interstitial Cl atom beneath the NbSi2(10-12) surface with Si termination, 1.0 Cl atoms/nm², lowest-energy site 2.15–4.3 Å below the surface / RPBE on rescaled rev-vdW-DF2 geometries (remark: the same calculation in rev-vdW-DF2 missed its lab check on pure metals; metastable, as a structure with a displaced host atom lies over 1 eV lower; reference state: a host atom moved far off its site) / energy relative to adsorbed Cl: 7.45 eV